First-principles data

r2SCAN+U gives CaCo₂MnO₆ (Cmcm) a mass density of 4.55 g/cm^3 and a decomposition energy ΔE_d (compound minus competing phases) of -20 meV atom⁻¹.
Experimentally, PbSnO3 (phase not stated) has a density of 8.1 g/cm³. DFT-r2SCAN gives PbSnO₃ (R3̄) a mass density of 7.13 g/cm^3, a decomposition energy ΔE_d (compound minus competing phases) of 20 meV atom⁻¹ and a cohesive energy (E_coh) of 4.54 eV per atom.
DFT-r2SCAN predicts that AgIn (Pnma) has a mass density of 8.76 g/cm^3, a decomposition energy ΔE_d (compound minus competing phases) of 34 meV atom⁻¹, a cohesive energy (E_coh) of 2.66 eV per atom and a density of states at the Fermi level of 0.25 per eV per atom.
DFT-r2SCAN predicts that LuRhPb (P6̄2m) (NM calculation) has a mass density of 12.85 g/cm^3, a cohesive energy (E_coh) of 4.90 eV per atom and a density of states at the Fermi level of 0.558 per eV per atom.
In experiments on V2O5 (Pmmn), the density is 3.4 g/cm³ (given as relative density) and the cohesive energy is 5.68 eV per atom (atomization enthalpy at 298 K, from measured heats, thermochemical cycle). DFT-r2SCAN predicts that V₂O₅ (Fdd2) has a mass density of 2.25 g/cm^3, a decomposition energy ΔE_d (compound minus competing phases) of 50 meV atom⁻¹ and a cohesive energy (E_coh) of 5.79 eV per atom.
r2SCAN+U predicts that CaUTiO₆ (P4/nmm) (NM calculation) has a mass density of 5.50 g/cm^3.
DFT-r2SCAN gives Ca2BeAs2 (Cmce) a mass density of 3.13 g/cm^3, a decomposition energy ΔE_d (compound minus competing phases) of 154 meV atom⁻¹ and a cohesive energy (E_coh) of 3.71 eV per atom.
DFT-r2SCAN predicts that Hf₂Ta₂N₃ (R3̄m) (NM calculation) has a mass density of 14.61 g/cm^3, a cohesive energy (E_coh) of 7.59 eV per atom and a density of states at the Fermi level of 0.37 per eV per atom.
DFT-r2SCAN gives Li3ScCuGa3 (R3m) a mass density of 4.74 g/cm^3, a decomposition energy ΔE_d (compound minus competing phases) of 26 meV atom⁻¹ and a density of states at the Fermi level of 0.10 per eV per atom.
DFT-r2SCAN gives Mn2RuGe (P4/mmm) a mass density of 8.55 g/cm^3, a decomposition energy ΔE_d (compound minus competing phases) of 31 meV atom⁻¹, a cohesive energy (E_coh) of 4.38 eV per atom and a density of states at the Fermi level of 0.68 per eV per atom.
r2SCAN+rVV10 predicts that BiCdS₂Br (C2/m) has a mass density of 6.24 g/cm^3, a decomposition energy ΔE_d (compound minus competing phases) of -21 meV atom⁻¹ and a cohesive energy (E_coh) of 3.03 eV per atom.
DFT-PBE gives Cs₂PtAs₂ (Cmcm) a mass density of 5.91 g/cm^3, a decomposition energy ΔE_d (compound minus competing phases) of 193 meV atom⁻¹, a cohesive energy (E_coh) of 2.91 eV per atom and a density of states at the Fermi level of 0.93 per eV per atom.
In experiments on LiMnAs (P4/nmm), the density is 4.02 g/cm³ (LiMnP type, measured density). DFT-PBE gives LiMnAs (P4/nmm) a mass density of 4.32 g/cm^3, a decomposition energy ΔE_d (compound minus competing phases) of -4 meV atom⁻¹ and a cohesive energy (E_coh) of 3.27 eV per atom.
DFT-r2SCAN gives WMoO₆ (Pc) (NM calculation) a mass density of 5.80 g/cm^3 and a cohesive energy (E_coh) of 6.01 eV per atom.
DFT-PBE predicts that NpBi (Fm-3m) has a mass density of 11.17 g/cm^3, a cohesive energy (E_coh) of 3.81 eV per atom and a density of states at the Fermi level of 1.88 per eV per atom.
As measured, MnO(OH) (Pnma) has a density of 4.172 g/cm³ (groutite, calculated from lattice constants, X-ray cell). r2SCAN+rVV10 predicts that α-MnO(OH) has a mass density of 4.23 g/cm^3, a decomposition energy ΔE_d (compound minus competing phases) of 7 meV atom⁻¹ and a cohesive energy (E_coh) of 4.62 eV per atom.